[r2SCAN molecular dynamics] clean TiN(100) after replacing N with 2 O at 5.6 nm⁻², recoil ejection of TiO from the surface, kick along the outward normal to the group TiO as a whole with ligands that it shared with its neighbours, which has 1 Ti-N, 3 Ti-O and 1 O-Ti bonds to the surface and whose Ti is outermost, 0.71 nm² cell at 0 K (remark: not checked against measurements): estimated outward kinetic energy Ek retained by TiO after ejection by a recoil of 13.4 eV = 0.12 eV, estimated outward kinetic energy Ek retained by TiO after ejection by a recoil of 13.83 eV = 0.39 eV, estimated outward kinetic energy Ek retained by TiO after ejection by a recoil of 15.21 eV = 2.14 eV, estimated outward kinetic energy Ek retained by TiO after ejection by a recoil of 18.22 eV = 5.84 eV